{"compound": "the reaction CHCCHC* → 2 CHC* on Ni/Si-terminated NiSi(010) (axes b < a < c)", "method": "harmonic transition-state theory on rev-vdW-DF2", "remark": "this method missed its lab check on barriers; the surface itself rearranges", "log₁₀ of the forward rate constant kf (s⁻¹) at 200 °C": 0.2, "log₁₀ of the forward rate constant kf (s⁻¹) at 300 °C": 2.6, "log₁₀ of the forward rate constant kf (s⁻¹) at 400 °C": 4.3, "common logarithm of the rate constant of the back reaction in s⁻¹ per site, at 300 °C and unit coverages": 4.7}
{"compound": "CH3CH(CH2)NC(CH3)NC(CH3)CH3_ads → CH3C(CH3)NC(CH3)NCH(CH2)CH2_ads + H_ads on aluminum-terminated NiAl(100)", "method": "harmonic transition-state theory on r²SCAN+rVV10//rev-vdW-DF2", "remark": "the same calculation in rev-vdW-DF2 missed its lab check on barriers", "log₁₀ of the forward rate constant kf (s⁻¹) at 200 °C": 1.8, "log₁₀ of the forward rate constant kf (s⁻¹) at 300 °C": 3.7, "log₁₀ of the forward rate constant kf (s⁻¹) at 400 °C": 5.0, "common logarithm of the rate constant of the back reaction in s⁻¹ per site, at 300 °C and unit coverages": -2.6}
{"compound": "breakdown of SiCl3CH3 already adsorbed on cobalt (0001) into CH3* and SiCl3*", "method": "harmonic transition-state theory on optB88-vdW//rev-vdW-DF2", "remark": "the same calculation in rev-vdW-DF2 missed its lab check on barriers; the path may rise further; only an estimate, as no saddle converged; further bonds break past the saddle", "log₁₀ of the forward rate constant kf (s⁻¹) at 200 °C": -0.9, "log₁₀ of the forward rate constant kf (s⁻¹) at 300 °C": 1.3, "log₁₀ of the forward rate constant kf (s⁻¹) at 400 °C": 2.8, "common logarithm of the rate constant of the back reaction in s⁻¹ per site, at 300 °C and unit coverages": -3.7, "log₁₀ of the surface reaction probability per collision from the gas phase at 300 °C": -9.9}
{"compound": "SiCH3* -> CH3* + Si* on Mo5Si3(110) with Si termination", "method": "harmonic transition-state theory on RPBE//rev-vdW-DF2", "remark": "a much lower path may exist", "log₁₀ of the forward rate constant kf (s⁻¹) at 200 °C": -4.5, "log₁₀ of the forward rate constant kf (s⁻¹) at 300 °C": -1.6, "log₁₀ of the forward rate constant kf (s⁻¹) at 400 °C": 0.5, "common logarithm of the rate constant of the back reaction in s⁻¹ per site, at 300 °C and unit coverages": 5.2}
{"compound": "bond scission in SiH3Cl* yielding SiH2Cl* + H* on Si-terminated NiSi2(111) after adsorption of an additional 15.6 Si atoms nm⁻²", "system": "slab area 1.15 × 10⁻¹⁴ cm² per cell", "method": "harmonic transition-state theory on rev-vdW-DF2", "remark": "this method missed its lab check on clean surfaces' barriers", "log₁₀ of the forward rate constant kf (s⁻¹) at 200 °C": 4.1, "log₁₀ of the forward rate constant kf (s⁻¹) at 300 °C": 5.4, "log₁₀ of the forward rate constant kf (s⁻¹) at 400 °C": 6.3, "log₁₀ of the surface reaction probability per collision from the gas phase at 300 °C": -7.3}
{"compound": "reaction Zr(N(CH3)2)3(Cp)* → Zr(N(CH3)2)2(Cp)* + N(CH3)2* on Si-terminated ZrSi2(021) (axes c < a < b)", "method": "harmonic transition-state theory on r²SCAN+rVV10//rev-vdW-DF2", "remark": "the same calculation in rev-vdW-DF2 missed its lab check on barriers", "log₁₀ of the forward rate constant kf (s⁻¹) at 200 °C": 8.0, "log₁₀ of the forward rate constant kf (s⁻¹) at 300 °C": 8.8, "log₁₀ of the forward rate constant kf (s⁻¹) at 400 °C": 9.3, "common logarithm of the rate constant of the back reaction in s⁻¹ per site, at 300 °C and unit coverages": -7.0, "log₁₀ of the surface reaction probability per collision from the gas phase at 300 °C": -0.1}
{"compound": "SiCl4* → SiCl3* + Cl* step on IrSi(011) with Si termination, axes b < a < c, and 10.2 P per nm² preadsorbed", "system": "slab area 1.57 × 10⁻¹⁴ cm² per cell", "method": "harmonic transition-state theory on r²SCAN+rVV10//rev-vdW-DF2", "remark": "the same calculation in rev-vdW-DF2 missed its lab check on clean surfaces' barriers; DFT didn't follow the whole path", "log₁₀ of the forward rate constant kf (s⁻¹) at 200 °C": 4.5, "log₁₀ of the forward rate constant kf (s⁻¹) at 300 °C": 5.8, "log₁₀ of the forward rate constant kf (s⁻¹) at 400 °C": 6.8, "log₁₀ of the surface reaction probability per collision from the gas phase at 300 °C": -6.9}
{"compound": "elementary step RhCl(PF3)2* + Al* → Rh(PF3)2* + AlCl* on Rh(100)", "method": "harmonic transition-state theory on RPBE//rev-vdW-DF2", "remark": "a bond is so stretched that an adsorbate may be little more than its pieces; the barrier may be far too high, as the path may not begin at the reactant's lowest pose", "log10(kf/s⁻¹) at 200 °C, per site at unit coverages": 9.5, "log10(kf/s⁻¹) at 300 °C, per site at unit coverages": 10.0, "log10(kf/s⁻¹) at 400 °C, per site at unit coverages": 10.4}
{"compound": "CoH(PF3)4 + H → Co(PF3)4 + H2 reaction with all species adsorbed on Co/Si-terminated CoSi2(110)", "method": "harmonic transition-state theory on RPBE//rev-vdW-DF2", "log10(kf/s⁻¹) at 200 °C, per site at unit coverages": 3.5, "log10(kf/s⁻¹) at 300 °C, per site at unit coverages": 5.3, "log10(kf/s⁻¹) at 400 °C, per site at unit coverages": 6.6, "common logarithm of the rate constant of the back reaction in s⁻¹ per site, at 300 °C and unit coverages": 13.1}
{"compound": "reaction MoH2Cp2* + O* → MoH2(cyclo[CCHCHCHCH])(Cp)* + OH* on Mo(110)", "method": "harmonic transition-state theory on rev-vdW-DF2", "remark": "this method missed its lab check on barriers; an adsorbate's ring lies on the surface, and has nearly left its metal", "log10(kf/s⁻¹) at 200 °C, per site at unit coverages": -2.9, "log10(kf/s⁻¹) at 300 °C, per site at unit coverages": -0.1, "log10(kf/s⁻¹) at 400 °C, per site at unit coverages": 1.9, "common logarithm of the rate constant of the back reaction in s⁻¹ per site, at 300 °C and unit coverages": 3.5}
{"compound": "reaction Sc(MeCp)3* + H* → Sc(MeCp)2* + MeCpH* on Sc/Si-terminated ScSi(010) (axes c < a < b)", "system": "MeCpH: 1-methylcyclopentadiene", "method": "harmonic transition-state theory on rev-vdW-DF2", "remark": "this method missed its lab check on barriers; an adsorbed state has a lower form, perhaps behind a barrier; the saddle is only one stage's, and another may be higher; DFT didn't follow the whole path", "log10(kf/s⁻¹) at 200 °C, per site at unit coverages": 1.4, "log10(kf/s⁻¹) at 300 °C, per site at unit coverages": 3.4, "log10(kf/s⁻¹) at 400 °C, per site at unit coverages": 4.9}
{"compound": "CH3CH2CH2CH2* → CH3CH2CH2CH* + H* on Al/Cu-terminated η2-CuAl(001) (axes b < c < a)", "method": "harmonic transition-state theory on rev-vdW-DF2", "remark": "this method missed its lab check on barriers; the barrier may be too low, as DFT didn't follow the whole path", "log₁₀ of the forward rate constant kf (s⁻¹) at 200 °C": -5.6, "log₁₀ of the forward rate constant kf (s⁻¹) at 300 °C": -2.4, "log₁₀ of the forward rate constant kf (s⁻¹) at 400 °C": -0.2, "common logarithm of the rate constant of the back reaction in s⁻¹ per site, at 300 °C and unit coverages": 1.6}
{"compound": "the reaction MoI3* → MoI2* + I* on Si-terminated hexagonal MoSi2(10-11)", "method": "harmonic transition-state theory on rev-vdW-DF2", "remark": "this method missed its lab check on barriers; the surface itself rearranges; no saddle, as the path falls straight to the products", "log₁₀ of the forward rate constant kf (s⁻¹) at 200 °C": 12.7, "log₁₀ of the forward rate constant kf (s⁻¹) at 300 °C": 12.7, "log₁₀ of the forward rate constant kf (s⁻¹) at 400 °C": 12.6, "common logarithm of the rate constant of the back reaction in s⁻¹ per site, at 300 °C and unit coverages": 9.0}
{"compound": "reaction Ti(N(CH3)2)2Cl2* → Ti(N(CH3)2)2Cl* + Cl* on Si-terminated C54-TiSi2(111) precovered with 5.1 I per nm²", "system": "slab area 1.36 × 10⁻¹⁴ cm² per cell", "method": "harmonic transition-state theory on r²SCAN+rVV10//rev-vdW-DF2", "remark": "the same calculation in rev-vdW-DF2 missed its lab check on clean surfaces' barriers; the barrier may be too high, as the path starts above the reactants' lowest state; the layer rearranges into a higher form than its reference, and a lower one may exist; may be too fast, as any rise to the separated fragments isn't counted", "log₁₀ of the forward rate constant kf (s⁻¹) at 200 °C": 7.8, "log₁₀ of the forward rate constant kf (s⁻¹) at 300 °C": 8.5, "log₁₀ of the forward rate constant kf (s⁻¹) at 400 °C": 9.0}
{"compound": "reaction Hf(CH3)2Cp2* → Hf(CH3)Cp2* + CH3* on Si-terminated HfSi(210) (axes b < c < a)", "method": "harmonic transition-state theory on optB88-vdW//rev-vdW-DF2", "remark": "the same calculation in rev-vdW-DF2 missed its lab check on barriers; the barrier may be too low, as DFT didn't follow the whole path", "log₁₀ of the forward rate constant kf (s⁻¹) at 200 °C": 3.7, "log₁₀ of the forward rate constant kf (s⁻¹) at 300 °C": 5.1, "log₁₀ of the forward rate constant kf (s⁻¹) at 400 °C": 6.1, "common logarithm of the rate constant of the back reaction in s⁻¹ per site, at 300 °C and unit coverages": 4.4, "log₁₀ of the surface reaction probability per collision from the gas phase at 300 °C": -1.5}
{"compound": "elementary step CHC(O)CHC(CH)O* + O* → CHC(O)CC(CH)O* + OH* on Ir(100)", "method": "harmonic transition-state theory on rev-vdW-DF2", "remark": "this method missed its lab check on barriers", "log10(kf/s⁻¹) at 200 °C, per site at unit coverages": -2.4, "log10(kf/s⁻¹) at 300 °C, per site at unit coverages": 0.3, "log10(kf/s⁻¹) at 400 °C, per site at unit coverages": 2.2, "common logarithm of the rate constant of the back reaction in s⁻¹ per site, at 300 °C and unit coverages": -4.6}
{"compound": "the reaction RuO4* → RuO3* + O* on Ru(10-15) precovered with 8.9 CO per nm²", "system": "1.35 nm² cell", "method": "harmonic transition-state theory on optB88-vdW//rev-vdW-DF2", "remark": "the same calculation in rev-vdW-DF2 missed its lab check on clean surfaces' barriers; the layer rearranges into a higher form than its reference, and a lower one may exist; the barrier may be too high, as the path starts above the reactants' lowest state; the search may have missed a lower arrangement of the layer; the saddle is mainly another motion than the bond's breaking; may be too fast, as any rise to the separated fragments isn't counted", "log₁₀ of the forward rate constant kf (s⁻¹) at 200 °C": 7.1, "log₁₀ of the forward rate constant kf (s⁻¹) at 300 °C": 8.1, "log₁₀ of the forward rate constant kf (s⁻¹) at 400 °C": 8.8}
{"compound": "the reaction AlF* + H* → Al* + HF* on Al-terminated D023-ZrAl3(110)", "method": "harmonic transition-state theory on RPBE//rev-vdW-DF2", "remark": "a lower path, on which other bonds change too, may exist", "log10(kf/s⁻¹) at 200 °C, per site at unit coverages": -8.9, "log10(kf/s⁻¹) at 300 °C, per site at unit coverages": -5.0, "log10(kf/s⁻¹) at 400 °C, per site at unit coverages": -2.3, "common logarithm of the rate constant of the back reaction in s⁻¹ per site, at 300 °C and unit coverages": 8.5}
{"compound": "Al(CH3CH(CH2)CH3)(Me-amd)_ad → Al(Me-amd)_ad + CH3CH(CH2)CH3_ad on a RuAl(110) slab with a mixed Al/Ru top layer", "system": "Me-amd: N,N'-dimethylacetamidinate", "method": "harmonic transition-state theory on rev-vdW-DF2", "remark": "this method missed its lab check on barriers", "log₁₀ of the forward rate constant kf (s⁻¹) at 200 °C": 9.4, "log₁₀ of the forward rate constant kf (s⁻¹) at 300 °C": 10.1, "log₁₀ of the forward rate constant kf (s⁻¹) at 400 °C": 10.7, "common logarithm of the rate constant of the back reaction in s⁻¹ per site, at 300 °C and unit coverages": 8.5}
{"compound": "reaction Hf(HN(CH3)2)(N(CH3)2)2(NH2)(Cp)* → Hf(N(CH3)2)2(NH2)(Cp)* + HN(CH3)2* on Hf/N-terminated HfN(100)", "method": "harmonic transition-state theory on optB88-vdW//rev-vdW-DF2", "remark": "the same calculation in rev-vdW-DF2 missed its lab check on barriers; only an estimate, as no saddle converged", "log₁₀ of the forward rate constant kf (s⁻¹) at 200 °C": 11.3, "log₁₀ of the forward rate constant kf (s⁻¹) at 300 °C": 11.7, "log₁₀ of the forward rate constant kf (s⁻¹) at 400 °C": 12.1, "common logarithm of the rate constant of the back reaction in s⁻¹ per site, at 300 °C and unit coverages": 4.4}
{"compound": "elementary step CH2CHCH2* → CH2CHCH* + H* at the N/Ti-terminated (100) surface of TiN", "method": "harmonic transition-state theory on rev-vdW-DF2", "remark": "this method missed its lab check on barriers", "log₁₀ of the forward rate constant kf (s⁻¹) at 200 °C": -6.2, "log₁₀ of the forward rate constant kf (s⁻¹) at 300 °C": -2.9, "log₁₀ of the forward rate constant kf (s⁻¹) at 400 °C": -0.6, "common logarithm of the rate constant of the back reaction in s⁻¹ per site, at 300 °C and unit coverages": 10.0}
{"compound": "the reaction Al(CH3CH(CH2)CH3)3* + CuCl* → Al(CH3CH(CH2)CH3)3Cl* + Cu* on Al/Cu-terminated θ-CuAl2(101)", "method": "harmonic transition-state theory on optB88-vdW//rev-vdW-DF2", "remark": "the same calculation in rev-vdW-DF2 missed its lab check on barriers; only an estimate, as no saddle converged", "log10(kf/s⁻¹) at 200 °C, per site at unit coverages": 7.0, "log10(kf/s⁻¹) at 300 °C, per site at unit coverages": 7.9, "log10(kf/s⁻¹) at 400 °C, per site at unit coverages": 8.5, "common logarithm of the rate constant of the back reaction in s⁻¹ per site, at 300 °C and unit coverages": 8.4}
{"compound": "bond scission in SiH3CH3* yielding SiH2CH3* + H* on Si-terminated Mo3Si(110) after adsorption of an additional 17.7 Si atoms nm⁻²", "system": "slab area 1.35 × 10⁻¹⁴ cm² per cell", "method": "harmonic transition-state theory on rev-vdW-DF2", "remark": "this method missed its lab check on clean surfaces' barriers; the search may have missed a lower arrangement of the layer", "log₁₀ of the forward rate constant kf (s⁻¹) at 200 °C": 4.2, "log₁₀ of the forward rate constant kf (s⁻¹) at 300 °C": 5.5, "log₁₀ of the forward rate constant kf (s⁻¹) at 400 °C": 6.3, "log₁₀ of the surface reaction probability per collision from the gas phase at 300 °C": -5.9}
{"compound": "splitting of surface-bound AlCl3 into surface-bound AlCl2 and Cl on the Al/Sc-terminated (111) face of Al3Sc already carrying 16.4 adsorbed aluminum atoms per square nanometer", "system": "slab area 1.16 × 10⁻¹⁴ cm² per cell", "method": "harmonic transition-state theory on r²SCAN+rVV10//rev-vdW-DF2", "remark": "the same calculation in rev-vdW-DF2 missed its lab check on clean surfaces' barriers; the surface itself rearranges; an adsorbed state may be short-lived; may be too fast, as any rise to the separated fragments isn't counted; further bonds break past the saddle", "log₁₀ of the forward rate constant kf (s⁻¹) at 200 °C": 8.4, "log₁₀ of the forward rate constant kf (s⁻¹) at 300 °C": 9.2, "log₁₀ of the forward rate constant kf (s⁻¹) at 400 °C": 9.8}
{"compound": "TiBr4* dissociation into TiBr3* and Br* on Al-terminated Al3Ti(110) with 17.1 preadsorbed H atoms per nm²", "system": "slab area 1.4 × 10⁻¹⁴ cm² per cell", "method": "harmonic transition-state theory on optB88-vdW//rev-vdW-DF2", "remark": "the same calculation in rev-vdW-DF2 missed its lab check on clean surfaces' barriers; the layer rearranges into a higher form than its reference, and a lower one may exist; the search may have missed a lower arrangement of the layer; may be too fast, as any rise to the separated fragments isn't counted", "log₁₀ of the forward rate constant kf (s⁻¹) at 200 °C": 6.3, "log₁₀ of the forward rate constant kf (s⁻¹) at 300 °C": 7.4, "log₁₀ of the forward rate constant kf (s⁻¹) at 400 °C": 8.2}
{"compound": "bond scission of adsorbed Al(CH3)2F that gives Al(CH3)F* and CH3* on the Al-terminated (10-11) surface of Ni2Al3", "method": "harmonic transition-state theory on RPBE//rev-vdW-DF2", "log₁₀ of the forward rate constant kf (s⁻¹) at 200 °C": 8.1, "log₁₀ of the forward rate constant kf (s⁻¹) at 300 °C": 8.8, "log₁₀ of the forward rate constant kf (s⁻¹) at 400 °C": 9.3, "common logarithm of the rate constant of the back reaction in s⁻¹ per site, at 300 °C and unit coverages": 6.7, "log₁₀ of the surface reaction probability per collision from the gas phase at 300 °C": 0.0}
{"compound": "SiH2Cl2* dissociation into SiHCl2* and H* on Si-terminated TaSi2(10-12) with 17.7 preadsorbed Ta atoms per nm²", "system": "slab area 1.53 × 10⁻¹⁴ cm² per cell", "method": "harmonic transition-state theory on r²SCAN+rVV10//rev-vdW-DF2", "remark": "the same calculation in rev-vdW-DF2 missed its lab check on clean surfaces' barriers; the surface itself rearranges; an adsorbed state may be short-lived; it may split as it lands; the layer has a lower arrangement that the search missed; the barrier may be far too high, as the path may not begin at the reactant's lowest pose; the saddle is mainly another motion than the bond's breaking; further bonds break past the saddle", "log₁₀ of the forward rate constant kf (s⁻¹) at 200 °C": -16.1, "log₁₀ of the forward rate constant kf (s⁻¹) at 300 °C": -10.8, "log₁₀ of the forward rate constant kf (s⁻¹) at 400 °C": -7.2}
{"compound": "Si3H8* → SiH3SiHSiH3* + H* on Si-terminated tetragonal WSi2(112) with 9.6 preadsorbed Si atoms/nm²", "system": "slab area 1.24 × 10⁻¹⁴ cm² per cell", "method": "harmonic transition-state theory on rev-vdW-DF2", "remark": "this method missed its lab check on clean surfaces' barriers", "log₁₀ of the forward rate constant kf (s⁻¹) at 200 °C": 9.3, "log₁₀ of the forward rate constant kf (s⁻¹) at 300 °C": 9.7, "log₁₀ of the forward rate constant kf (s⁻¹) at 400 °C": 10.0, "log₁₀ of the surface reaction probability per collision from the gas phase at 300 °C": -0.6}
{"compound": "reaction CCHCHCHC* → CHCHCHC* + C* on Ru/Si-terminated CsCl-type RuSi(110) precovered with 14.4 Si per nm²", "system": "slab area 0.97 × 10⁻¹⁴ cm² per cell", "method": "harmonic transition-state theory on optB88-vdW//rev-vdW-DF2", "remark": "the same calculation in rev-vdW-DF2 missed its lab check on clean surfaces' barriers; the surface itself rearranges; the barrier may be too high, as the path starts above the reactants' lowest state; the layer rearranges into a higher form than its reference, and a lower one may exist", "log₁₀ of the forward rate constant kf (s⁻¹) at 200 °C": -4.1, "log₁₀ of the forward rate constant kf (s⁻¹) at 300 °C": -1.1, "log₁₀ of the forward rate constant kf (s⁻¹) at 400 °C": 1.0, "common logarithm of the rate constant of the back reaction in s⁻¹ per site, at 300 °C and unit coverages": 2.4}
{"compound": "decomposition of adsorbed CH2NH2 to adsorbed CH2 and adsorbed NH2 on Si/Ti-terminated Ti5Si3(0001)", "method": "harmonic transition-state theory on r²SCAN+rVV10//rev-vdW-DF2", "remark": "the same calculation in rev-vdW-DF2 missed its lab check on barriers; run without spin, with rev-vdW-DF2's change with spin added; the program warned about an electronic state", "log₁₀ of the forward rate constant kf (s⁻¹) at 200 °C": 6.4, "log₁₀ of the forward rate constant kf (s⁻¹) at 300 °C": 7.7, "log₁₀ of the forward rate constant kf (s⁻¹) at 400 °C": 8.6, "common logarithm of the rate constant of the back reaction in s⁻¹ per site, at 300 °C and unit coverages": -2.3}